Simulation summary

According to r²SCAN+D3(BJ)-ATM, the (10-10) surface of Hf3RhPd2Al3 (P-62m) (18.6 Å film) has a specific surface energy of 2.3 J/m². At the TASK level, a (110)-oriented surface of FeIr$_4$Ru (Pmmm) (8.7 Å film) shows a magnetic moment of 0.5 μ_B/atom. At the MS-B86bl level, lutetium-site yttrium in Ba$_2$LuO$_6$W (Fm$\bar{3}$m) (1 in 4) shows a density of states within about 0.4 eV of the Fermi energy of 0.307 states/eV per atom. According to DFT-HSE06, a neutral titanium vacancy in Sn$_2$TiV$_5$ (P$\bar{4}$m2) (32-atom cell) has a density of states within about 0.4 eV of the Fermi energy of 0.802 states/eV per atom. At the DFT-HSE06 level, a (110) thin film of Bi$_2$InY (about 9 Å thick, with Lu for the outermost Y) shows a calculated band-gap energy of 0.0 eV. According to DFT-HSE06, a (0001)-oriented surface of AsLi$_3$ (P6$_3$/mmc) (15.6 Å film) has an EA of 1.8 eV. At the PBEsol+D3 level, Br$_6$KNaSr$_2$ (R3) shows a mean atomic volume of 34 Å³ per atom. According to DFT-HSE06, the (11-20) surface of MgAuP (P3m1) (4.1 Å film) (remark: doubtful: this k-mesh is coarse for a metal) has an EA of 3.9 eV. According to DFT-HSE06, a (100)-oriented surface of Hf$_2$NiSi$_2$ (P4/mbm) (9.2 Å film) has a calculated band-gap energy of 0.0 eV. According to HISS, a (001)-oriented surface of PdV (P4/nmm) (17.8 Å film) has an E$_{vac}$ − E$_F$ of 5.2 eV. At the MACE-MPA-0 (machine-learned potential) level, In4AlN5 (I-4m2) shows a formation enthalpy of -0.2 eV/atom. At the r²SCAN+rVV10 level, a neutral platinum vacancy (site 1 of 2) in Fe$_4$Ni$_9$Pt$_3$ (Cmmm) (32-atom cell) shows a density of states within about 0.4 eV of the Fermi energy of 0.575 states/eV per atom, a degree of spin polarisation around E$_F$ of -53.99 %, a net magnetic moment of the simulation cell (spin only) of 41.45 μ_B and a maximum atom-resolved spin moment of 3.364 μ_B. At the DFT (LDA) level, the (001) surface of CoPSe (P213) (11.0 Å film) (remark: doubtful: it includes the strain energy of another functional's geometry) shows a specific surface energy of 1.4 J/m². According to DFT-HSE06, a (100)-oriented surface of FSeTl$_3$ (P2$_1$/m) (15.2 Å film) has an EA of 2.8 eV. According to r²SCAN+SOC, BGe$_2$Hf$_6$ (P31m) has a density of states within about 0.4 eV of the Fermi energy of 0.576 states/eV per atom. According to HISS, a (110)-oriented surface of GdPtSi (I4$_1$md) (7.2 Å film) has an E$_{vac}$ − E$_F$ of 3.9 eV. At the BEEF-vdW level, MoSTe (Pnma) shows a calculated largest energy gap near the Fermi level of 0.838 eV and a calculated electronic gap between occupied and empty levels of 0.838 eV. At the DFT-r2SCAN level, a neutral platinum-on-nickel antisite (next to 4 Ni and 8 Pt) in MoNi$_3$Pt$_4$ (C2/m) (32-atom cell) shows a density of states within about 0.4 eV of the Fermi energy of 0.990 states/eV per atom, a degree of spin polarisation around E$_F$ of -25.95 % and a maximum atom-resolved spin moment of 1.027 μ_B. At the PET-MAD-S 1.6 (machine-learned potential) level, a neutral scandium vacancy in Ag$_2$ScZn (P4mm) (32-atom cell, from the pure elements) shows an E$_{form}$ of 2.0 eV. At the DFT-r2SCAN level, a (110)-oriented surface of CaLaS$_2$ (P4/mmm) (17.2 Å film) shows an E$_{vac}$ − E$_F$ of 1.9 eV. At the DFT-HSE06 level, Cu$_2$In$_2$S$_3$Te (C2) shows a mean atomic volume of 23 Å³ per atom. At the DFT-r2SCAN level, a neutral zirconium vacancy (site 2 of 3) in N$_8$Sc$_3$Zr$_5$ (R$\bar{3}$m) (32-atom cell) shows a density of states within about 0.4 eV of the Fermi energy of 0.211 states/eV per atom. At the MACE-MPA-0 (machine-learned potential) level, AgSrTe$_3$V (P2$_1$/m) (remark: without LO-TO splitting) shows a highest phonon wavenumber at q = 0 (without LO–TO splitting) of 171 cm-1. According to PBEsol+SOC, a (0001) thin film of PdRh (about 9 Å thick ({0001} on the underlying hexagonal axes), with Ni for the outermost Pd) has a magnetic moment of 0.4 μ_B/atom.